According to DD-PBE0 on HSE06 geometries, a Cr substitutional on Al in AlN (aluminum nitride) (charge -2, spin 5/2, about C3v symmetry, nucleus: Al with 4 N at 1.82 to 1.91 Å, 3.16 Å from the atom with the most spin, mean of 3 alike) has a ²⁷Al nuclear quadrupole coupling constant (NQCC) of -5.79 MHz and a ∫(ρ↑ − ρ↓) dV over the atom's Voronoi cell of 0.012 electrons. According to r2SCAN+rVV10, the reaction NH3(g) + C2H5* → NH2* + C2H6(g) (exchange with a surface group; the molecule's H atom bonds to the surface group's C atom, and the rest of the molecule stays on the surface) at a surface In atom on otherwise H-covered InN(0001) (H on three top atoms in four, a neighbouring In bears H, 1.30 nm² cell) (remark: not checked against measurements) has a transition-state energy relative to the adsorbed state of 1.43 eV, an apparent activation energy (TS relative to the separated reactants) of -0.15 eV and a reverse barrier from the adsorbed products of 0.50 eV. At the r2SCAN+rVV10 level, a free-standing (1̄11) slab of monoclinic (P21/c) HfO₂ with 6 cation layers (with 2 H2O taken up on each face, doped with 2 N for O and 1 O vacancy per 44 Å² cell, dopants in the outermost cation layer) (remark: not checked against measurements; sensitive to the arrangement of H; the k-mesh can miss a band edge) shows an ionization energy of the surface near the dopants of 5.67 eV, an ionization energy I of the face farther from the dopants of 6.46 eV, an electron affinity χ on the dopant side of 1.12 eV, an EA (far face) of 1.90 eV and a theoretical electronic band gap (counting any surface states) of 4.55 eV. At the harmonic transition-state theory on optB88-vdW//rev-vdW-DF2 level, the reaction HBr* → Br* + H* on Si/Ti-terminated C54-TiSi2(131) (axes a < b < c) (remark: the same calculation in rev-vdW-DF2 missed its lab check on barriers; probably too high; no saddle, as the path falls straight to the products) shows a log10(k_rev/s⁻¹) at 300 °C, per site at unit coverages of -1.2 and a log10 of the reactive sticking probability at 300 °C of 0.0. At the PBEsol on rescaled r2SCAN geometries level, Br trapped at a vacancy of N in TiAlN2 (I41/amd) (Br next to 3 Al and 3 Ti and 10 N, including the vacancy's formation, Br taken from Br2 gas, removed N referred to the pure element) (remark: not checked against measurements) shows a heat of solution without zero-point correction of 7.27 eV and a ZPE-corrected solution energy (ZPE from r2SCAN) of 7.31 eV. At the RPBE on rescaled r2SCAN geometries level, a pair of substitutional ruthenium (replacing rhodium) and interstitial oxygen atoms in Rh (rhodium) (#225) (108-site supercell, 3.19 Å apart, sharing 2 host neighbours, O beside 4 Rh) (remark: not checked against measurements) shows a pair binding energy (positive when binding is favorable) of -0.062 eV. According to HSE06 ΔSCF on r2SCAN geometries, a Ga atom (neighbours O at 1.81, 1.81, 1.82 and 2.00 Å; nearest metal Ga at 2.76 Å; 2.07 Å from the defect) at an O vacancy (charge +2; the missing O was bonded to 2 Ga and 1 Zn; nearest metals Ga at 2.1 Å, Zn at 2.1 Å, Ga at 2.5 Å, Zn at 2.8 Å and Ga at 3.1 Å) in amorphous GaZnO_x (Ga/Zn = 2/1) (remark: not checked against measurements; a learned potential made the glass; includes a lasting rearrangement of the glass; without the cell's charged background, about 0.2 eV higher per unit of positive charge) has a ΔBE(Ga 2p) relative to the Ga mean in the defect-free film of 0.45 eV. At the HSE06 level, a vacancy–In defect pair (Vac_Ga–In_Ga) in GaN (gallium nitride) (net spin 1 μB at charge -2 and 0 μB at charge -3) (remark: such values missed their lab check) shows a PL FWHM (0 K, hole capture, initial charge -3) of 0.34 eV. According to binary-encounter-Bethe (BEB) theory on Hartree-Fock orbitals with an ωB97M-V threshold, gaseous ZnMeCl (name: chloro(methyl)zinc) (remark: this method missed its lab check) has a maximum of the total ionization cross section σ_ion(E) for electron collisions of 8.83 Å². At the r2SCAN+rVV10 level, one Br atom on free-standing graphene with a divacancy whose 4 rim atoms each carry one H (at the transition state for passing through) (remark: within the noise) shows a fixed-sheet ν̃_harm of the 3rd highest guest mode of 88 cm⁻¹. According to r2SCAN+rVV10//rev-vdW-DF2, AlH(CH₃)* on Al/Ir-terminated IrAl(110) precovered with 7.8 CH₃/nm² (1.02 nm² cell) (remark: the same calculation in rev-vdW-DF2 missed its lab check on clean surfaces; the surface itself rearranges; the layer rearranges into a higher form than its reference, and a lower one may exist) has an E_form (ref. Al(s), CH₄(g)) of -0.15 eV. At the r2SCAN ΔSCF on r2SCAN+rVV10 geometries level, a C atom (in C4H12N2Zr; bonded to 3 H and N; one of 4 alike) of the adsorbed product of the step O-H* + O-Zr(NMe2)3* → (O)2Zr(NMe2)2* + HNMe2 (earlier: Zr(NMe2)4 binds at O-H and loses NMe2 as HNMe2) on hydroxylated (0001) surface of α-Al₂O₃ with a bridging OH density of 15.3 nm⁻² (coverage 0.73 per nm²) (remark: not checked against measurements; the product may have lower forms) shows a C 1s XPS binding-energy shift referenced to the 8-atom mean for C bonded to 3 H and N in gaseous Zr[N(CH3)2]4 of -1.12 eV, an initial-state part of the C 1s shift (relative to C bonded to 3 H and N in gaseous Zr(NMe2)4, a mean over 8 such atoms) of -0.39 eV and a screening contribution to the C 1s CLS vs. C bonded to 3 H and N in gas-phase tetrakis(dimethylamido)zirconium, mean of 8 such atoms of -0.73 eV. According to DLPNO-CCSD(T)/CBS//B3LYP-D4 plus ωB97M-V/SMD solvation, the aqueous cleavage of the Si-O bond of Si(SiH3)3-OH (a cluster model of silicon) by acid hydrolysis with H3O⁺ (3 further explicit waters, etchant at 1 mol/L, associative path) (remark: this method missed its lab check; rough, as its top isn't a saddle; probably too high, as the hydronium must stay beside the bond) has a Gibbs free energy of activation ΔG‡ at 25 °C for the greatest climb from the reactants or any previously reached minimum of 81.5 kJ mol⁻¹ and a log10 of the Eyring rate constant per bond (s⁻¹) at 25 °C and 1 M etchant of -1.5. According to HSE06, a Ga vacancy near the interface of SiO2 on GaN(1-100) (0.6 Å into the GaN from interface 2, at a site bonded to 3 N + 1 O) (remark: one site in one model) has a net magnetic moment (spin only) in charge state -3 of 0.00 μB and a shortest distance between neighbouring atoms across the vacancy, O-N, charge state -3 of 3.02 Å. At the rev-vdW-DF2 level, SiCl₄* dissociation into SiCl₃* and Cl* on Si-terminated Mo₃Si(110) with 11.8 preadsorbed N atoms per nm² (1.35 nm² cell) (remark: this method missed its lab check on clean surfaces' barriers; the layer has a lower arrangement that the search missed; the surface itself rearranges; counts from the reactant's rearranged layer; may include a further rebuilding of the surface) shows an apparent activation energy relative to the gas-phase reactant of -0.11 eV. According to r2SCAN, amorphous indium gallium oxide (In:Ga = 2:1 in atomic ratio) with interstitial oxygen (mean over sites, Fermi level at the conduction band minimum, against ½O2) (remark: a learned potential made the glass; not checked against measurements, and a related check on crystals missed) has an E_f (q = -2) of -0.52 eV.